Calculated properties

Q: What does transition-state theory on ωB97M-V//r2SCAN+rVV10 give for the reaction Mo(CO)6 → MoC6O6(NH2)* (in which the surface's Si-N bond parts, with what it took from the surface in brackets) at a full inhibitor layer of CF3COOH (bound by CF3COOH + NH2* → C2O2F3* + NH3; 3.4 per nm²), less one molecule per cell, on amorphous Si3N4 film surface with NH2 and NH site densities of 4.3 and 4.3 nm⁻², respectively (1.16 nm² periodic slab, gas held at 10 Pa) (remark: not checked against measurements; its edge-sharing tetrahedra may be unusually reactive; one patch of a glass that a learned potential made; the slab has a lower form; with estimated vibrations)?
A: The log10[k(250 °C)/s⁻¹] for the adsorbed precursor state reacting is -10.1.

Task: estimate the transition-state theory on HSE06-D3(BJ)//r2SCAN+rVV10 result for the reaction GeH4 → GeH3* + H* (with the H going to the surface's O) on amorphous HfO2 with 6.7 OH per nm² (1.19 nm² cell, gas at 10 Pa) (remark: r2SCAN+rVV10 missed its lab check on sticking probabilities; one patch of a glass that a learned potential made; other bonds change too; with estimated vibrations).
Answer: log10[k(250 °C)/s⁻¹] for the adsorbed precursor state reacting 1.8

Q: What does transition-state theory on rev-vdW-DF2//r2SCAN+rVV10 give for the reaction O-[C6H15Si]* + HfCl4 → O-HfCl3* + [C6H15Si]Cl at a full inhibitor layer of butyl(dimethylamino)dimethylsilane (bound by SiMe2(nBu)(NMe2) + H* → SiC6H15* + C2H7N; 2.1 per nm²), less one molecule per cell, on amorphous SiO2 with 4.1 OH per nm² (1.45 nm² cell, gas at 10 Pa) (remark: not checked against measurements; one patch of a glass that a learned potential made; the slab has a lower form; with estimated vibrations)?
A: The log10[k(250 °C)/s⁻¹] for the adsorbed precursor state reacting is -1.9.

Q: What does transition-state theory on rev-vdW-DF2//r2SCAN+rVV10 give for the reaction [C2H5O]* + Hf(NEtMe)4 → NEtMe* + [C2H5O]Hf(NEtMe)3 (Hf(NEtMe)4 = tetrakis(ethylmethylamido)hafnium) at a full inhibitor layer of ethanol (bound by EtOH → C2H5O* + ½ H2; 6.7 per nm²) on bare W(110) (1.48 nm² cell, gas at 10 Pa) (remark: not checked against measurements; a structure isn't fully relaxed; an inhibitor lifts off the surface, over an unknown barrier; from a constrained structure, not a true saddle; with estimated vibrations)?
A: The log10[k(250 °C)/s⁻¹] for the adsorbed precursor state reacting is -37.8.

Q: What does transition-state theory on rev-vdW-DF2//r2SCAN+rVV10 give for the reaction HfCl4 → HfCl3* + Cl* at a full inhibitor layer of aniline (bound by aniline → C6H6N* + H*; 4.5 per nm²) on bare C54-phase TiSi2(001) (1.57 nm² periodic slab, gas held at 10 Pa) (remark: not checked against measurements; from a constrained structure, not a true saddle; the inhibitors move aside, over an unknown barrier; the slab has a lower form; the top may be a constrained point on the way into the layer; with estimated vibrations)?
A: The log10[k(250 °C)/s⁻¹] for the adsorbed precursor state reacting is -12.1.

Q: What does transition-state theory on HSE06-D3(BJ)//r2SCAN+rVV10 give for the reaction N-H* + Si3H8 → N-SiH2(SiH3)* + SiH4 on amorphous Si2N2O with 1.7 NH2, 3.4 OH and 3.4 NH per nm² (1.18 nm² cell, gas at 10 Pa) (remark: r2SCAN+rVV10 missed its lab check on sticking probabilities; its edge-sharing tetrahedra may be unusually reactive; one patch of a glass that a learned potential made; the slab has a lower form; with estimated vibrations)?
A: The log10[k(250 °C)/s⁻¹] for the adsorbed precursor state reacting is -3.8.

Task: estimate the transition-state theory on rev-vdW-DF2//r2SCAN+rVV10 result for the reaction HfI4 → HfI3* + I* on amorphous TiO2 with 4.1 OH per nm² (1.46 nm² cell, gas at 10 Pa) (remark: this method missed its lab check on sticking probabilities; one patch of a glass that a learned potential made; with estimated vibrations).
Answer: log10[k(250 °C)/s⁻¹] for the adsorbed precursor state reacting 5.3

Q: What does transition-state theory on HSE06-D3(BJ)//r2SCAN+rVV10 give for the reaction O-H* + MoCl5 → O-MoCl4* + HCl at a full inhibitor layer of pivalic acid (bound by tBuCOOH + OH* → C5H9O2* + H2O; 3.6 per nm²), less one molecule per cell, on a-Al2O3 with a surface OH coverage of 7.2 per nm² (1.11 nm² periodic slab, gas held at 10 Pa) (remark: not checked against measurements; from a constrained structure, not a true saddle; one patch of a glass that a learned potential made; the slab has a lower form; the true top may be higher; with estimated vibrations)?
A: The log10[k(400 °C)/s⁻¹] for the adsorbed precursor state reacting is 2.2.

Task: estimate the transition-state theory on HSE06-D3(BJ)//r2SCAN+rVV10 result for the reaction O-H* + Hf(MeCp)2Me2 → O-Hf(MeCp)Me2* + MeCpH (Hf(MeCp)2Me2 = dimethylbis(methylcyclopentadienyl)hafnium) on hydroxylated monoclinic ZrO2(-111), with 4.5 bridging OH per nm² (1.33 nm² cell, gas at 10 Pa) (remark: r2SCAN+rVV10 missed its lab check on sticking probabilities; a lower path may exist; with estimated vibrations).
Answer: log10[k(250 °C)/s⁻¹] for the adsorbed precursor state reacting 1.9

Q: What does transition-state theory on optB88-vdW//r2SCAN+rVV10 give for the reaction O-H* + HfCp2Cl2 → O-Hf(C5H5)Cl2* + CpH (HfCp2Cl2 = dichlorobis(cyclopentadienyl)hafnium) on a-Ta2O5 with a surface OH coverage of 4.7 per nm² (1.27 nm² periodic slab, gas held at 10 Pa) (remark: r2SCAN+rVV10 missed its lab check on sticking probabilities; one patch of a glass that a learned potential made; the slab has a lower form; with estimated vibrations)?
A: The log10[k(250 °C)/s⁻¹] for the adsorbed precursor state reacting is 2.3.

Task: estimate the transition-state theory on HSE06-D3(BJ)//r2SCAN+rVV10 result for the reaction O-[C6H11]* + HfCl4 → O-HfCl3* + [C6H11]Cl at a full inhibitor layer of 3-hexyne (bound by hexyne + H* → C6H11*; 2.8 per nm²), less one molecule per cell, on Cu2O(100) with 5.6 bridging OH per nm² (a model of copper's native oxide) (1.43 nm² cell, gas at 10 Pa) (remark: not checked against measurements; a higher saddle may lie on the way; a surface atom is drawn up, over an unknown barrier; an unconfirmed saddle; other bonds change too; with estimated vibrations).
Answer: log10[k(250 °C)/s⁻¹] for the adsorbed precursor state reacting -23.4

Q: What does transition-state theory on optB88-vdW//r2SCAN+rVV10 give for the reaction O-H* + HfCp2Me2 → O-Hf(C5H5)Me2* + CpH (HfCp2Me2 = bis(cyclopentadienyl)dimethylhafnium) on TiN(111) capped by 1 ML O in the next-layer N positions, with one in three O bearing H (0.93 nm² periodic slab, gas held at 10 Pa) (remark: r2SCAN+rVV10 missed its lab check on sticking probabilities; a lower path may exist; a structure isn't fully relaxed; crowded by its periodic images; the path was followed in a higher electronic state; the saddle may be that of another motion; with estimated vibrations)?
A: The log10[k(250 °C)/s⁻¹] for the adsorbed precursor state reacting is -1.2.